formula & symmetry & theory & result \\
\hline
Ba2HgSb2 & Cmc21 & r2SCAN+rVV10 & ∂Eg/∂p 41.5 meV/GPa; calculated band gap volume deformation potential -1.31 eV; calculated volume deformation potential of the minimum direct band gap -1.31 eV; bulk modulus B 31.5 GPa \\
Mg4P6ON12 & I-43m & r²SCAN & ∂Eg/∂p 32.7 meV/GPa; calculated band gap volume deformation potential -5.07 eV; calculated volume deformation potential of the minimum direct band gap -5.50 eV; bulk modulus B 155 GPa \\
Zn4MnTe5 & I-4 & r2SCAN+rVV10 & ∂Eg/∂p -37.3 meV/GPa; calculated band gap volume deformation potential 1.87 eV; logarithmic derivative of the magnetic moment with respect to volume 0.08; bulk modulus B 50.1 GPa \\
Zn4OF6 & P63mc & r²SCAN & ∂Eg/∂p 23.8 meV/GPa; calculated band gap volume deformation potential -3.14 eV; calculated volume deformation potential of the minimum direct band gap -3.14 eV; bulk modulus B 132 GPa \\